Computed values

At the DFT (PBEsol) level, the band of the N-H stretch of hydrogen-bonded NH bonded to C and Si (one mode per cell) at the reacting site before the step O-H* + O-SiH2(NHtBu)* → (O)2SiH2* + tBuNH2 (earlier: SiH2(NHtBu)2 binds at O-H and loses NHtBu as tBuNH2) on amorphous InGaZnO4 with 6.9 OH per nm² (1.2 nm² cell) (remark: such values missed their lab check in r2SCAN+rVV10; one small patch, and a learned potential made the glass) shows a band position (harmonic approximation) of 3221 cm-1.
At the r2SCAN+rVV10 level, the band of the symmetric C-H stretch of CH3 bonded to O (one mode per cell) at the reacting site after the step O-H* + Hf(MeCp)2Me(OMe) → O-Hf(MeCp)Me(OMe)* + MeCpH on hydroxylated α-cristobalite SiO2(101) (single silanols, 4.9 OH/nm²) (1.6 nm² supercell) (remark: such values missed their lab check in r2SCAN+rVV10; the product may have lower forms) shows a band position (harmonic approximation) of 2986 cm-1, an anharmonic frequency (Morse estimate) of 2855 cm-1 and a harmonic frequency ω of the deuterated analog (D for H) of 2137 cm-1.
According to DFT (PBEsol), the band of the wag of NH2 bonded to Si (the lower in wavenumber of 2 such; one mode per cell) at the reacting site after the step N-H* + MoO2Cl2 → N-MoO2Cl* + HCl on Si(100)-(2×1) with 0.5 ML NH2 and 0.5 ML H (one of each on every dimer, NH2 all on one side of the row) (1.2 nm² supercell) (remark: the product may have lower forms) has a band position (harmonic approximation) of 450 cm-1.
According to rev-vdW-DF2, the band of the C-O stretch of CO bonded to Ru (one mode per cell) at the reacting site after the step Ni(CO)4 → Ni(CO)3* + CO* on Ru(0001) (clean) (1.0 nm² supercell) (remark: such values missed their lab check in r2SCAN+rVV10; the product may have lower forms) has a band position (harmonic approximation) of 1975 cm-1.
According to rev-vdW-DF2, the band of the C-H stretch of CH3 bonded to C (the higher in wavenumber of 2 such; one mode per cell) at the reacting site before the step Et* → CH2=CH2* + H* (earlier: Et is adsorbed alone) on Mo(110) (clean) (1.1 nm² supercell) (remark: such values missed their lab check in r2SCAN+rVV10) has a band position (harmonic approximation) of 2955 cm-1.
According to DFT (PBEsol), the band of the less bonded N-H stretch of hydrogen-bonded NH2 bonded to Hf and Si (one mode per cell) at the reacting site after the step N-H* + HfI4 → N-HfI3* + HI on β-Si3N4(0001) with 6.0 NH2 and 6.0 NH per nm² (1.5 nm² cell) (remark: such values missed their lab check in r2SCAN+rVV10; the product may have lower forms) has a band position (harmonic approximation) of 3301 cm-1.
According to r2SCAN+rVV10, the band of the Hf-O stretch of O bonded to Hf and Mo (mixed with the Mo-Cl stretch of Cl bonded to Mo; one mode per cell) at the reacting site after the step MoCl5 → MoCl4* + Cl* on adsorbate-free (-111) face of monoclinic-phase HfO2 (1.3 nm² supercell) (remark: such values missed their lab check in r2SCAN+rVV10; the product may have lower forms) has a band position (harmonic approximation) of 408 cm-1.
According to RPBE at r2SCAN's lattice, Be on Ga's site next to Si on Ga's site in β-Ga2O3 (C2/m) (charge 0, at a 4-fold site of Ga, C1 symmetry, local vibrational mode: the 2nd highest of 4) (remark: its lab check passed, but had no case like this) has a harmonic wavenumber ν̃ of 866 cm-1.
According to r2SCAN+rVV10, the band of the Mo-O stretch of O bonded to Ir and Mo (one mode per cell) at the reacting site after the step MoO2Cl* → MoO2* + Cl* (earlier: MoO2Cl2 dissociates at its bond to Cl) on bare Ir(111) (1.0 nm² cell) (remark: such values missed their lab check in r2SCAN+rVV10; the product may have lower forms) has a band position (harmonic approximation) of 768 cm-1.